Simulation summary

Crystal & System & Theory & Remark & ΔE$_{B}$(W 4f) relative to the same atom in the defect-free system [eV] & ΔE$_{B}$^initial(W 4f) vs. the same atom without the defect [eV] & Final-state (screening) contribution to the W 4f binding energy shift relative to the same atom in the defect-free structure [eV] \\
\hline
orthorhombic Hf0.5Zr0.5O2 between W(001) electrodes with 6.0 more O per nm² & W atom (bonded to 1 H at 1.86 Å and 10 W at 2.69 to 3.28 Å; bonded to the added H; 3.1 Å into the electrode from the electrode's outer plane that the polarization points towards) at interstitial H (3.1 Å into the electrode from the electrode's outer plane that the polarization points away from) in a stack & PBEsol ΔSCF on r2SCAN geometries & atoms' shifts narrowly missed their lab check; one small model of the interface; the stack has a lower, rebuilt form & 0.10 & 0.11 & -0.01 \\